Computed values

crystal  symmetry  case  theory  result
Cd2Zn2SSe3  R3m  As substituting for Se (next to 4 Zn), 1 in 12  DFT-r2SCAN  cell parameter a 4.087 Å; c-axis lattice parameter 41.14 Å; average distance from the dopant site to its 4 nearest neighbors 2.421 Å; relative change in volume per atom -0.184 %
Cd$_5$ZnSTe$_5$  P3m1, trigonal  neutral $\mathrm{V_{Cd}}$ center (site 3 of 5), 36-atom cell  DFT-r2SCAN  average outward displacement of the defect's nearest neighbors -0.230 Å; greatest distance moved by any host atom 0.277 Å